Computed values

| crystal | space group | functional | remark | total magnetic moment per atom [μ_B/atom] |
|---|---|---|---|---|
| C1 F2 Ho2 | P-3m1 | r²SCAN+rVV10 | 4f moments left out | 0.00 |